Calculated properties

One impact of a neutral 25 eV He atom on clean W(100) surface (incident along the normal, on a line that passes 0.70 Å from W at the top and 1.64 Å from W 1.5 Å below the top, slab at 0 K) was studied in r2SCAN molecular dynamics (remark: one trajectory, not a mean), where its largest depth attained by He along the inward normal from the uppermost host atom (negative above it) equals -0.46 Å, its closest approach d_min of the incident particle to any W atom equals 1.09 Å and its maximum W recoil energy in the slab equals 0.85 eV.